DFT results

transition-state theory on rev-vdW-DF2//r2SCAN+rVV10 (no better than guessing on published processes) run on clean Mo(110) vs. a-Si3N4, σ(NH2) = 4.3 nm⁻², σ(NH) = 4.3 nm⁻², initial uptake of MoCl5 after the inhibitor butanal (100 Pa; a full layer wherever it stays), precursor gas at 10 Pa (remark: this method missed its lab check on sticking probabilities; first steps on ideal surfaces, not a film's selectivity; one patch of a glass that a learned potential made; the slab has a lower form; this approach missed its lab check on selectivity; uptake on Mo(110) is rough; uptake on Si3N4 may be too high) finished: log10 of the uptake rate ratio of Mo(110) to Si3N4 at 250 °C = -6.5